ilmenite-type MgGeO3 in R-3, Al on Ge's site, in the growth that favours it most by r²SCAN with HSE06 band edges (remark: further charges may be stable) → formation energy (charge 0, Fermi level at VBM) 1.83 eV, formation energy (charge -1, Fermi level at VBM) 3.51 eV
chalcopyrite magnesium silicon arsenide in I-42d, #122, Si-site vacancy (V_{Si}), in the growth limit that most favours this defect by r²SCAN with HSE06 band edges (remark: further charges may be stable) → formation energy (charge +2, Fermi level at VBM) 1.37 eV, formation energy (charge +1, Fermi level at VBM) 1.81 eV, formation energy (charge 0, Fermi level at VBM) 2.40 eV, formation energy (charge -1, Fermi level at VBM) 4.00 eV, formation energy (charge -2, Fermi level at VBM) 5.45 eV, formation energy (charge -3, Fermi level at VBM) 6.94 eV
Mg2CdZnS4 in I-42m, #121, substitutional Al on the Zn site (Al_{Zn}), in the growth limit that most favours this defect by r²SCAN with HSE06 band edges → formation energy (charge +1, Fermi level at VBM) -2.32 eV, formation energy (charge 0, Fermi level at VBM) 1.08 eV, formation energy (charge -1, Fermi level at VBM) 5.19 eV
perovskite BaZrS3 in Pnma, Al on Zr's site, in the growth that favours it most by r²SCAN+rVV10 with HSE06 band edges → formation energy (charge +3, Fermi level at VBM) -1.01 eV, formation energy (charge +1, Fermi level at VBM) 0.62 eV, formation energy (charge -1, Fermi level at VBM) 2.03 eV
As2Se3 in Pnma, Br on Se's site, site 4c at 0.37 0.25 0.56, in the growth that favours it most by r²SCAN+rVV10 with HSE06 band edges (remark: The perfect crystal gains by a distortion that a defect or a carrier set off in another calculation, so it is probably unstable at 0 K, and these numbers are for the undistorted form) → formation energy (charge +1, Fermi level at VBM) -0.07 eV, formation energy (charge -1, Fermi level at VBM) 2.11 eV
La3CuGeS7 in P63, #173, substitutional F on the S site (F_{S}), Wyckoff position 6c at (0.11, 0.59, 0.73), growth conditions giving the defect its lowest formation energy by r²SCAN with HSE06 band edges → formation energy (charge +1, Fermi level at VBM) 0.04 eV, formation energy (charge -1, Fermi level at VBM) 3.19 eV
SrTiSiO5 in C2/c, Ti on Sr's site, in the growth that favours it most by r²SCAN with HSE06 band edges (remark: further charges may be stable) → formation energy (charge +2, Fermi level at VBM) -5.43 eV, formation energy (charge +1, Fermi level at VBM) -2.60 eV, formation energy (charge 0, Fermi level at VBM) 1.89 eV
alumotantite (aluminum orthotantalate), interstitial Al (Al_{i}), in the growth limit that most favours this defect by r²SCAN with HSE06 band edges (remark: further charges may be stable) → formation energy (charge +3, Fermi level at VBM) -9.73 eV, formation energy (charge +2, Fermi level at VBM) -5.54 eV
rhombohedral LaGaO3 in R-3c, O vacancy, in the growth that favours it most by r²SCAN with HSE06 band edges → formation energy (charge +2, Fermi level at VBM) -4.83 eV, formation energy (charge +1, Fermi level at VBM) -1.45 eV, formation energy (charge 0, Fermi level at VBM) 2.00 eV, formation energy (charge -1, Fermi level at VBM) 7.11 eV, formation energy (charge -2, Fermi level at VBM) 12.02 eV
BaAgTeF in P4/nmm, F on Te's site, in the growth that favours it most by r²SCAN+rVV10 with HSE06 band edges (remark: further charges may be stable) → formation energy (charge +1, Fermi level at VBM) 1.39 eV, formation energy (charge 0, Fermi level at VBM) 2.24 eV, formation energy (charge -1, Fermi level at VBM) 2.94 eV, formation energy (charge -2, Fermi level at VBM) 5.45 eV, formation energy (charge -3, Fermi level at VBM) 8.13 eV
AgGaTeSe in Cc, #9, Te-site vacancy (V_{Te}), in the growth limit that most favours this defect by r²SCAN+rVV10 with HSE06 band edges → formation energy (charge +2, Fermi level at VBM) 1.61 eV, formation energy (charge +1, Fermi level at VBM) 2.39 eV, formation energy (charge 0, Fermi level at VBM) 1.95 eV, formation energy (charge -1, Fermi level at VBM) 2.79 eV, formation energy (charge -2, Fermi level at VBM) 3.81 eV, formation energy (charge -3, Fermi level at VBM) 5.82 eV
ZnIn2Te3Se in P1, #1, substitutional F on the Se site (F_{Se}), in the growth limit that most favours this defect by r²SCAN+rVV10 with HSE06 band edges → formation energy (charge +1, Fermi level at VBM) 0.59 eV, formation energy (charge 0, Fermi level at VBM) 1.81 eV, formation energy (charge -1, Fermi level at VBM) 2.31 eV, formation energy (charge -2, Fermi level at VBM) 4.30 eV, formation energy (charge -3, Fermi level at VBM) 6.34 eV
RbZn(HSeO3)2Cl in P2/c, #13, O-site vacancy (V_{O}), 4g site at (0.03, 0.22, 0.93), under growth conditions most favorable to the defect by r²SCAN with HSE06 band edges (remark: further charges may be stable) → formation energy (charge +2, Fermi level at VBM) -2.27 eV, formation energy (charge +1, Fermi level at VBM) -0.59 eV, formation energy (charge 0, Fermi level at VBM) 1.57 eV
CaAlO(BO3) in Ccc2, #37, antisite Al on the Ca sublattice (Al_{Ca}), in the growth limit that most favours this defect by r²SCAN with HSE06 band edges → formation energy (charge +1, Fermi level at VBM) -2.32 eV, formation energy (charge -1, Fermi level at VBM) 9.50 eV
Ag2HgSnTe3S in Cm, #8, S-site vacancy (V_{S}), in the growth limit that most favours this defect by r²SCAN+rVV10 with HSE06 band edges (remark: further charges may be stable) → formation energy (charge 0, Fermi level at VBM) 1.19 eV
Y2ZnO4 in C2/m, #12, substitutional Li on the Zn site (Li_{Zn}), in the growth limit that most favours this defect by r²SCAN with HSE06 band edges → formation energy (charge +1, Fermi level at VBM) 0.65 eV, formation energy (charge 0, Fermi level at VBM) 0.94 eV, formation energy (charge -1, Fermi level at VBM) 1.94 eV